Calculated properties

[r²SCAN molecular dynamics] Sb2Te3, recoiling Sb atom, tetradymite structure, bonded to 6 Te, 140-atom cell at 0 K, at r2SCAN+rVV10's lattice, kicked about 3° off [10-10], 42° from pointing at a bonded neighbour, on a line that passes 2.1 Å from the Te atom 2.4 Å ahead, one trajectory after a recoil of 9.95 eV: distance of the struck atom from its site (at 8.03 fs) = 0.32 Å, distance of the struck atom from its site (at 10.9 fs) = 0.43 Å, distance of the struck atom from its site (at 16.71 fs) = 0.65 Å, distance of the struck atom from its site (at 22.72 fs) = 0.88 Å, distance of the struck atom from its site (at 35.83 fs) = 1.32 Å, distance of the struck atom from its site (at 51.38 fs) = 1.75 Å
[PBEsol on r²SCAN geometries] Al2Cu [I4/mcm, tetragonal], vacancy-mediated migration of Os, Al-substitutional, in a pair with V_Al, rich limits at Δμi = 0 or zero vacancy formation energy, whichever is reached first, without other compounds (remark: the same calculation in r2SCAN missed its lab check; diffusion in real samples may be far faster): activation energy of diffusion with equilibrium vacancies (Cu-rich) = 2.13 eV, activation energy of diffusion with equilibrium vacancies (Al-rich) = 2.40 eV
[DLPNO-CCSD(T)/CBS//B3LYP-D4 plus ωB97M-V/SMD solvation] aqueous cleavage of the Si-Si bond of SiF3-SiH2BH3⁻ (a cluster model of boron-doped silicon) by F⁻, 1 M etchant, 3 more waters treated explicitly, associative channel (remark: this method missed its lab check; continuum solvation is poor at so high a charge; a lower path may exist): Gibbs energy barrier at 25 °C (largest rise from the reactants or any minimum reached first) = 140.1 kJ/mol, log10 of the Eyring rate per bond in s⁻¹ (25 °C, 1 mol/L of etchant) = -11.8
[r²SCAN ΔSCF on r²SCAN+rVV10 geometries] amorphous HfO2 bearing 6.7 OH groups per square nanometer, I atom (in I3Si; bonded to Si; one of 3 alike) of reacted SiI4 (split into I3Si (on O) and I (on Hf)), surface coverage 0.84 nm⁻² (remark: its lab check passed, but had no case like this; one small patch, and a learned potential made the glass; other products may be lower): core-level I 3d5/2 binding energy (from the vacuum level of the adsorbate-free surface, calibrated to one measured line) = 624.78 eV
[DFT-r2SCAN] diffusion of the pair of substitutional Ta and a vacancy on Si sites in bulk tetragonal MoSi2 (remark: this method missed its lab check): migration barrier = 1.23 eV
[PBE0-D3(BJ)/SMD//B3LYP-D4] Si–O scission in SiF3–OAl(OH)3⁻ by HF in aqueous solution (cluster model for Al-bearing silicate), 1 M etchant, 3 more waters treated explicitly, associative channel (remark: this method missed its lab check; includes the metal's uptake of water; the metal may hold too few waters; forms with a further bridge, which can be much lower, were left out): Gibbs energy of the third intermediate relative to the separated reactants (adduct, 25 °C) = -5.1 kJ/mol, Gibbs energy of the fourth intermediate relative to the separated reactants (adduct, 25 °C) = 0.8 kJ/mol, Gibbs energy of the fifth transition state relative to the separated reactants (Si-O breaks, 25 °C) = 24.8 kJ/mol, Gibbs energy of the product complex relative to the separated reactants (25 °C) = 2.4 kJ/mol
[HSE06+D3(BJ)] Se vacancy with added H near the interface of amorphous Al2O3 on monolayer WSe2, 1.6 Å inside the WSe2 monolayer, measured from interface 1 (remark: one site in one model; the passivant doesn't stay bonded at the defect; the defect moves or rebonds away from this site; its depth differs with its charge; this method missed its lab check): isotropic W-183 hyperfine coupling of the atom with the most spin (charge state 0) = -16.1 MHz
[HSE06 on r²SCAN geometries] amorphous In-Ga oxide (In:Ga = 1:2), Ga atom (bonded to 5 O at 1.86 to 2.09 Å), defect-free, quenched sample 8 (remark: such values missed their lab check; a learned potential made the glass): quadrupole coupling C_Q of ⁷¹Ga = 12.7 MHz